{"formula": "Σ7 (321)[-111] symmetric tilt grain boundary in bcc W", "case": "uniaxial tensile strain along the GB normal, no Poisson contraction, 0 K, 60-site bicrystal, narrowest width 5.5 Å, GB separation 13 Å, cutoff energy 450 eV", "xc": "r²SCAN", "mean lateral stress (at the highest normal stress, tension positive) [GPa]": 18.9, "shear stress on the boundary plane (at the highest normal stress) [GPa]": 0.0}